Computed values

Compound & Symmetry & Case & Functional & Remark & Result \\
\hline
Cd$_5$S$_3$SeTe & Imm2 & - & r²SCAN+SOC & doubtful: it includes the strain energy of another functional's geometry & heat of formation -0.7 eV atom⁻¹ \\
InAlB$_2$N$_4$ & Pmm2 & neutral vacancy on the B sublattice, simulation box of 32 atoms & r²SCAN & - & average outward displacement of the defect's nearest neighbors 0.496 Å; largest displacement magnitude among host-lattice atoms 0.586 Å \\
beta-GaS & P63/mmc & Mn substituting for Ga, 1 in 16 & r²SCAN & - & total spin magnetic moment of the cell 4 μ_B; maximum local spin moment 3.937 μ_B \\
VRu$_3$Si$_2$ & P4/mmm & - & OFR2 & doubtful & magnetization M 0.1 μB per atom \\